Simulation summary

formula, symmetry, theory, calculated band gap E_g [eV]
Ce2PH2I, P-3m1, DFT-r2SCAN, 0.55